1. 180° domain wall on (110) in polar orthorhombic (Pca21) HfO$_{2}$, with the tetragonal pattern kept and the polar layers shifted by half a cell: r²SCAN+rVV10 mean Hf bond length inside a domain 2.143 Å, avg. Hf bond length, DW region 2.171 Å, mean bond length about Hf atoms at the energy maximum along the wall-migration path 2.160 Å
2. 180° domain wall on (100) in polar orthorhombic (Pca21) Hf$_{0.5}$Zr$_{0.5}$O$_{2}$, with the tetragonal pattern kept and the polar layers in register, cations ordered in planes that alternate along b: r²SCAN+rVV10 mean Hf bond length inside a domain 2.144 Å, mean Zr bond length inside a domain 2.160 Å, avg. Hf bond length, DW region 2.140 Å, avg. Zr bond length, DW region 2.155 Å, mean bond length about Zr atoms at the energy maximum along the wall-migration path 2.152 Å, mean bond length about Hf atoms at the energy maximum along the wall-migration path 2.163 Å